DFT results

Crystal; Symmetry; Functional; Result
CsCeS2Cl; No. 11; r2SCAN+rVV10 shifted to the HSE06 gap; "n(0) 2.14; ε_∞ 4.59; optical constant n at 589 nm 2.37; zero-frequency electronic birefringence Δn(0) 0.342; birefringence value (Δn) at λ = 589 nm 0.534; direct absorption onset at α = 1 μm⁻¹ 2.59 eV"
ordered SnI1.5Br0.5; No. 164; r2SCAN+rVV10; "EFG V_zz (I) 3.74 ×10²¹ V/m²; asymmetry parameter of the electric field gradient at I 0.41; size of the I NMR quadrupolar coupling C_Q 62.3 MHz; highest-frequency I NQR line 18.1 MHz; EFG V_zz (Br) -3.02 ×10²¹ V/m²; asymmetry parameter of the electric field gradient at Br 0.00"